DFT results

AlTa3C2 MAX phase, hafnium on the tantalum site (3-fold site), 16.7% Hf by MS2 -> density of states within about 0.4 eV of the Fermi level 0.290 states/eV per atom
half-Heusler NiMgSb, cadmium on the magnesium site, 1 in 8 by HSEsol -> density of states within about 0.4 eV of the Fermi level 0.350 states/eV per atom
Ga9Ag3Sr (P-1, No. 2), neutral gallium vacancy (5-fold site), 26-atom cell, from the pure elements by HSE06 hybrid DFT (remark: doubtful: it includes the strain energy of another functional's geometry) -> formation energy 0.21 eV
TaHf2Se3Te3 (P3m1, No. 156), neutral hafnium vacancy (next to 6 Te), 36-atom cell by TM -> density of states within about 0.4 eV of the Fermi level 0.462 states/eV per atom
PtSn4S9Se (Cm, No. 8), two-dimensional (2D) nanosheet, 2 layers by HSE06+D3(BJ) (remark: doubtful) -> electron affinity 4.81 eV
BaSrSnTiO6 (F-43m) by rigid-ion Morse (force field) -> bulk modulus 160 GPa
TaPt5, (110) film, about 14 Å thick ({311} on the underlying cubic axes), with Rh for the outermost Pt by r2SCAN meta-GGA -> density of states within about 0.2 eV of the Fermi level 0.836 states/eV per atom
GaIn2Sb3 (C2/m, No. 12) by r2SCAN meta-GGA (remark: doubtful: it relaxed to a cell whose proportions differ from the given one's by over 8%) -> formation energy -0.01 eV per atom